{"compound": "ordered Hg₀.₂₅Cd₀.₇₅S", "space_group": "P-43m", "method": "r2SCAN+rVV10", "B0 [GPa]": 63}
{"compound": "Sr₅O(PO₄)₃", "space_group": "P6₃/m", "method": "DFT-r2SCAN", "B0 [GPa]": 82}
{"compound": "CsBI₄", "space_group": "F-43m", "method": "r2SCAN+rVV10", "B0 [GPa]": 9}
{"compound": "Sc₁₂Ti₁₂Ta₈C₃₁", "space_group": "Pm-3m", "method": "DFT-r2SCAN", "B0 [GPa]": 238}
{"compound": "La3YSe6", "space_group": "Ia-3", "method": "DFT-r2SCAN", "B0 [GPa]": 50}
{"compound": "Ta3AuC2", "space_group": "P63/mmc", "method": "DFT-PBEsol", "B0 [GPa]": 257}
{"compound": "Lu₅Ta₂N₅", "space_group": "I4/mmm", "method": "DFT-r2SCAN", "B0 [GPa]": 184}
{"compound": "CsGa₃Te₄", "space_group": "Pbam", "method": "r2SCAN+rVV10", "B0 [GPa]": 20}
{"compound": "Ag₃PbZn₄In(AsO₄)₆", "space_group": "C2", "method": "DFT-r2SCAN", "B0 [GPa]": 108}
{"compound": "MgZr3N4", "space_group": "Pm-3m", "method": "DFT-r2SCAN", "B0 [GPa]": 244}
{"compound": "Ni₂₄Ir₅", "space_group": "I-43m", "method": "DFT-r2SCAN", "B0 [GPa]": 233}
{"compound": "Ba₂La₅As₄S₃", "space_group": "I4/mmm", "method": "DFT-r2SCAN", "B0 [GPa]": 62}
{"compound": "Ca₂Al₂Hf₂O₉", "space_group": "Pbcn", "method": "DFT-r2SCAN", "B0 [GPa]": 133}
{"compound": "Ac₂CuO₄", "space_group": "P4/nmm", "method": "DFT-r2SCAN", "B0 [GPa]": 133}
{"compound": "Ni₃ZnGaAl", "space_group": "Amm2", "method": "DFT-r2SCAN", "B0 [GPa]": 173}
{"compound": "MnNi₃", "space_group": "I4/mmm", "method": "DFT-r2SCAN", "B0 [GPa]": 182}
{"compound": "In₄Hf₉N₆", "space_group": "P-6m2", "method": "DFT-r2SCAN", "B0 [GPa]": 167}
{"compound": "ZnNiWO₆", "space_group": "P4₂nm", "method": "r2SCAN+U", "B0 [GPa]": 213}
{"compound": "Zn (zinc metal)", "space_group": "R-3m", "method": "r2SCAN+rVV10", "B0 [GPa]": 82, "lab value": "Zn (hcp, P63/mmc): bulk modulus 72 GPa"}
{"compound": "Ba₂Sc₂O₅", "space_group": "Cmmm", "method": "DFT-r2SCAN", "B0 [GPa]": 112}
{"compound": "Sr₄Pt", "space_group": "Cmce", "method": "r2SCAN+rVV10", "B0 [GPa]": 17}
{"compound": "AgZn₃GaS₅", "space_group": "P1", "method": "DFT-r2SCAN", "B0 [GPa]": 74}
{"compound": "Cs₈LaIr₇O₂₄", "space_group": "R-3m", "method": "DFT-r2SCAN", "B0 [GPa]": 58}
{"compound": "NaLa₂Zr₂Ta₃S₁₀", "space_group": "Cm", "method": "DFT-r2SCAN", "B0 [GPa]": 94}